Computed values

When the (010) facet of Ag2Te2S (C2/m) (t_film = 8.5 Å) is calculated with vdW-DF2, the work function is 5.27 eV.
When the (100) facet of Ni4Au2Sn7 (C2/m) (t_film = 6.6 Å) is calculated with r2SCAN meta-GGA, the work function is 4.62 eV.
We ran HSE06+D3(BJ) on a sheet of MoVS3Se (Cm) (2 layers) (remark: doubtful) and found that its work function is 6.13 eV.
When the (11-20) facet of Nb4InC2Bi (P-6m2) (t_film = 6.5 Å) is calculated with HSE06 hybrid DFT, the work function is 3.81 eV.
We ran r2SCAN+rVV10 on the (001) facet of Ta6W5Al (Immm) (t_film = 6.8 Å) and found that its work function is 5.10 eV.
We ran DFT (PBEsol) on a thin (110)-oriented layer of CeAl (t ≈ 9 Å, outermost Ce atoms replaced with La) and found that its work function is 2.85 eV.
We ran HSE06 hybrid DFT on the (0001) facet of Sc3Rh2 (P-3m1) (t_film = 16.6 Å) and found that its work function is 2.89 eV.
When the (010) facet of V3Cu (Cmmm) (t_film = 9.7 Å) is calculated with DFT (PBEsol), the work function is 4.54 eV.